Calculated properties

Formula; Symmetry; Case; Functional; Result
La2 Rh2 Zn1; C2/c, monoclinic; -; optB88-vdW; electronic density of states near the Fermi level (within about 0.2 eV) 0.593 states/eV per atom
Ir2CoAl; P3m1; (11-20) surface, 6.8 Å film; hybrid DFT (HSE06); "electronic density of states near the Fermi level (within about 0.2 eV) 0.365 states/eV per atom; spin polarisation of the electronic states near the Fermi level 30.98 %; largest atomic spin magnetic moment 2.164 Bohr magnetons"